Compound & Symmetry & System & Functional & Remark & Result \\
\hline
H2O(a) → OH(a) + H(a) on the Mo(110) surface with a preadsorbed oxygen density of 8.0 atoms/nm² & - & in-plane cell area 1.12 nm² & r²SCAN+rVV10//rev-vdW-DF2 & not checked against measurements & surface reaction energy ΔE, each adsorbate in its own cell -0.96 eV \\
monoclinic HfO2 & P21/c & interstitial N, net spin 0 μB at charge +1 and 1 μB at charge 0, in a metastable form at charge +1 & HISS + one-dimensional multiphonon theory with HSE06 coupling & a lower electronic state was found; one vibration describes it poorly; the host also self-traps holes; such values missed their lab check badly, and real capture can be far faster & hole capture cross-section σp at room temperature via direct multiphonon emission, defect charge q = 0 before capture 1.2e-18 cm² \\
single ruthenium adatom on one pseudomorphic layer of Ru on Ta(110) & - & - & PBEsol & the adatom is partly embedded, or the surface buckles under it; the clean slab's structure differs between functionals; the added element's arrangement is assumed & nearest-neighbour distance to Ru at the preferred adsorption site 2.38 Å; zad − z_top(clean) at the lowest-energy site 0.38 Å; Bader charge in the most favourable adsorption site -0.37 e; magnitude of the adatom's Hirshfeld magnetic moment (spin only) at the lowest-energy site 0.00 μ_B \\
amorphous InGaZnO4 (cooled at 3 K/ps) & - & Ga atom (bonded to 4 O; 2.66 Å from the defect) at interstitial H (charge -1; as H on metal; nearest metals Zn at 1.7 Å, Zn at 1.9 Å, In at 2.2 Å, Ga at 2.7 Å and Ga at 3.1 Å) & LAK on r²SCAN geometries & such values missed their lab check; a learned potential made the glass; usually not the lowest form at this charge; includes a lasting rearrangement of the glass & quadrupole interaction constant C_Q of the ⁷¹Ga nucleus 12.3 MHz \\